* amorphous Si2N2O with 1.7 NH2, 3.4 OH and 3.4 NH per nm², reaction N-H* + MoF6 → N-MoF5* + HF, 1.18 nm² cell: optB88-vdW//r2SCAN+rVV10 (remark: r2SCAN+rVV10 missed its lab check on barriers; its edge-sharing tetrahedra may be unusually reactive; one patch of a glass that a learned potential made; the slab has a lower form) apparent activation energy relative to the separated reactants -0.03 eV
* CNH_ads → CN_ads + H_ads on silicon-terminated Mo₅Si₃(110): optB88-vdW//rev-vdW-DF2 (remark: the same calculation in rev-vdW-DF2 missed its lab check) intrinsic activation energy of the surface step, from the adsorbed reactant 0.76 eV
* gas-phase dissociative ionization e⁻ + Ir(iPr-amd) → Ir⁺ + iPr-amd + 2 e⁻, iPr-amd: N,N'-diisopropylacetamidinato: B2GP-PLYP-D3(BJ)//ωB97X-D3(BJ) (remark: not checked against measurements; a ground state's spin is unsure) thermodynamic energy threshold E_thr at 0 K 12.30 eV
* bare Ru(0001), surface Ru atom (bonded to 9 Ru, and to Cl of the adsorbate; level with the adsorbate-free surface's top heavy atom; one of 2 alike) beside intact adsorbed Si2Cl6, coverage 0.99 per nm²: r2SCAN on r2SCAN+rVV10 geometries (remark: at best metastable, as a reacted form is lower) Bader charge on Ru in the ground state 0.01 e, final-state partial charge on Ru from Bader analysis, including the charge of the core hole -0.26 e
* amorphous In-Ga oxide (In:Ga = 3:1), In atom (with a share of the trapped electrons; neighbours O at 2.05, 2.19, 2.28 and 2.57 Å; nearest metal Ga at 2.56 Å; 3.24 Å from the defect) at interstitial H (charge -1; as a hydroxyl; nearest metals In at 2.7 Å, In at 2.7 Å, In at 2.7 Å, Ga at 2.8 Å and In at 3.2 Å): HSE06 on r2SCAN geometries (remark: such values missed their lab check, which had only other elements; a learned potential made the glass; metals trap two of the electrons, and in HSE06 such forms are almost never as stable as charge +1; includes a lasting rearrangement of the glass) ¹¹⁵In NQCC (C_Q) -548 MHz, electric field gradient asymmetry parameter 0.22
* Si dangling bond (back-bonded to two Ge and one O) near the HfO₂/SiO₂/Si₀.₇₅Ge₀.₂₅(001) interface with Si₀.₇₅Ge₀.₂₅ strained to Si, 0.4 Å into the Si0.75Ge0.25 from interface 4, the lower (001) face of Si0.75Ge0.25 against SiO2, total charge 0, reaction: among the atoms of Si-Cl + H2O, a step that breaks Si-Cl and forms Si-O, Hf-Cl and Cl-H: r2SCAN + transition-state theory with a kT/h prefactor (remark: one path at one site in one model; a more direct path may be much lower; the reactants have a lower arrangement; not checked against measurements) log10 of the ZPE-corrected forward rate constant in s⁻¹ at 125 °C 8.9, log10 of the ZPE-corrected forward rate constant in s⁻¹ at 400 °C 10.8
* CCHCHC(C)CC* → CCHCHC(C)C* + C* on Ir(211): harmonic transition-state theory on r2SCAN+rVV10//rev-vdW-DF2 (remark: the same calculation in rev-vdW-DF2 missed its lab check on barriers) base-10 logarithm of the forward reaction rate constant in s⁻¹ at 200 °C -6.0, base-10 logarithm of the forward reaction rate constant in s⁻¹ at 300 °C -2.7, base-10 logarithm of the forward reaction rate constant in s⁻¹ at 400 °C -0.4, 300 °C reverse rate constant per site at unit coverages, log10(k/s⁻¹) -6.2
* WAl₅ (101̄1) surface (P6₃22), outer planes as cut: W/Al/W/Al at depths of 0.0/0.3/0.6/0.9 Å: r2SCAN+rVV10//rev-vdW-DF2 (remark: not checked against measurements) surface energy (at mid-range chemical potentials) 3.20 J/m2
* 4H-SiC, S dopant on a C site, 4H polytype, C(h) site, q = 0, defect concentration 1×10²⁰ cm⁻³: PBEsol (partly with r2SCAN force constants) + T-matrix and Boltzmann transport (remark: the same calculation in r2SCAN missed its lab check; from a small supercell, whose images affect the defect strongly) mean phonon-defect scattering rate τ⁻¹ at a frequency of 2 THz 0.22 ns⁻¹, mean phonon-defect scattering rate τ⁻¹ at a frequency of 3 THz 1.3 ns⁻¹, mean phonon-defect scattering rate τ⁻¹ at a frequency of 4 THz 6.1 ns⁻¹, mean phonon-defect scattering rate τ⁻¹ at a frequency of 6 THz 120 ns⁻¹, mean phonon-defect scattering rate τ⁻¹ at a frequency of 8 THz 130 ns⁻¹, mean phonon-defect scattering rate τ⁻¹ at a frequency of 12 THz 85 ns⁻¹
* α-Al2O3 (R-3c), C on Al's site next to N on O's site, charge -1, spin 1/2, about C1 symmetry, nucleus: O with 1 C at 1.44 Å and 3 Al at 1.94 to 2.13 Å, 1.44 Å from the atom with the most spin: PBEsol on HSE06 geometries (remark: this charge is never the stable one) ¹⁷O isotropic hyperfine coupling constant -15.7 MHz, ¹⁷O anisotropic hfi parameter (A∥ − a)/2 -10.3 MHz, ¹⁷O quadrupole coupling constant -8.20 MHz, N↑ − N↓ in the atom's Voronoi cell 0.059 electrons
* a single Pt adatom on bare InP(110): DFT-PBEsol (remark: the same calculation in r2SCAN+rVV10 missed its lab check on metal adatoms; the adatom is metastable, as it's lower once it enters or rearranges the surface) adsorption energy referenced to the isolated gas-phase atom (negative if bound) -5.531 eV
* titanium vacancy in amorphous Ti₄₇N₃₃O₂₀, site-averaged: DFT-r2SCAN (remark: not checked against measurements; a learned potential made the glass; sites were chosen for an easy hop of the host's atom) vacancy-mediated migration barrier of an adjacent Ti atom into the empty site 0.92 eV
* gas-phase SiH₂Cl₂ activation by Ir(CH₂CHCH₂)(CO)₂ through oxidative addition to yield Ir(CH₂CHCH₂)(SiH₂Cl)Cl(CO)₂: ωB97X-D3(BJ) silicon–chlorine distance across the broken bond in the product 2.92 Å, Mayer bond order (MBO) of the cleaved Si–Cl bond in the product 0.15, Ir-Si distance in the product (new bond) 2.36 Å, Mayer bond order of the new Ir-Si bond in the product 0.75, Ir-Cl distance in the product (new bond) 2.39 Å, Mayer bond order of the new Ir-Cl bond in the product 0.68
* gas-phase ligand exchange Cu(iPr-amd) + SiH2Cl2 → CuCl + SiH2ClN(C(CH3)(NCH(CH3)2))(CH(CH3)2), iPr-amd: N,N'-diisopropylacetamidinate: ωB97M-V//ωB97X-D3(BJ) Eckart tunneling correction factor for the highest transition state at 100 °C 1, Eckart tunneling correction factor for the highest transition state at 200 °C 1, Eckart tunneling correction factor for the highest transition state at 300 °C 1, Eckart tunneling correction factor for the highest transition state at 400 °C 1
* reaction Ni(tmeda)Cl2* → Ni(tmeda)Cl* + Cl* on Ni-terminated δ-Ni2Si(100) (axes b < a < c), tmeda: tetramethylethylenediamine: harmonic transition-state theory on r2SCAN+rVV10//rev-vdW-DF2 (remark: the same calculation in rev-vdW-DF2 missed its lab check on barriers; may be bound too weakly, as this method favours another spin) base-10 logarithm of the forward reaction rate constant in s⁻¹ at 200 °C 13.0, base-10 logarithm of the forward reaction rate constant in s⁻¹ at 300 °C 13.1, base-10 logarithm of the forward reaction rate constant in s⁻¹ at 400 °C 13.1, 300 °C reverse rate constant per site at unit coverages, log10(k/s⁻¹) -0.2, log10 of the reaction probability per gas-surface collision at 300 °C 0.0
* O_i in amorphous InGaZnO₄ generated with a cooling rate of 3 K/ps, at a site where it rests at charge 0 as a peroxide ion, with O bonded to Zn at 2.08 Å, Ga at 2.20 Å, Zn at 2.21 Å, and O bonded to Ga at 1.93 Å, In at 2.20 Å, Fermi level at the conduction band minimum, against ½O2: HISS (remark: a learned potential made the glass; not checked against measurements, and a related check on crystals missed; a single hole may be bound too weakly; one site in one model) E_f (q = -1) -0.45 eV